r²SCAN+rVV10 predicts that C₁₀H₈AgClN₂ (space group No. 15) has a hole density of states mass of 6.7 m_e, an effective density of valence states at 300 K of 4.4e+20 per cm³ and a distance to the next valence band of 0.00 eV.
r²SCAN+rVV10 predicts that MgIn5Se8 (space group F-43m) has an interband ε2 (0.5 eV) of 7.0, an interband ε2 (0.75 eV) of 0.19, an interband ε2 (1 eV) of 0.19, an interband ε2 (1.25 eV) of 0.16, an interband ε2 (1.5 eV) of 0.17 and an interband ε2 (2 eV) of 0.15.
r²SCAN predicts that Ce₂OsPt₃Si₄ (space group No. 115) has an electrons per atom (filled shells, Pt 5d) of 8.9, a band centre from the Fermi level (filled shells, Pt 5d) of -4.67 eV, an electrons per atom (filled shells, Si 3p) of 2.8 and a band centre from the Fermi level (filled shells, Si 3p) of -4.13 eV.
r²SCAN predicts that AgSF (space group No. 2) (remark: metallic, and in good metals electrons carry most of the heat) has a bulk over shear modulus of 4.97, a longitudinal sound speed of 3.43 km/s, a transverse sound speed of 1.37 km/s, a mean sound speed of 1.55 km/s, a Debye temperature of 179 K and a minimum lattice thermal conductivity of 0.52 W/(m K).